Simulation summary

## Pr4NiCd [F-43m]
DFT (PBE) results
average volume per atom: 28.9 A^3/atom

## trigonal GaAl2As3 [P3m1, no. 156], -1.6% uniaxial deformation along [1-100]
GFN1-xTB (tight binding) results
average volume per atom: 22.3 A^3/atom